Ti6Al2Ge (space group P-62m) was studied in DFT-r2SCAN, where its plasma frequency equals 2.46 eV, its rms Fermi velocity equals 2.20 ×10⁵ m/s, its resistivity times mean free path equals 19.9 ×10⁻¹⁶ Ω m², its lowest plasma frequency equals 1.38 eV, its highest plasma frequency equals 3.79 eV and its resistivity times mean free path along best axis equals 8.86 ×10⁻¹⁶ Ω m².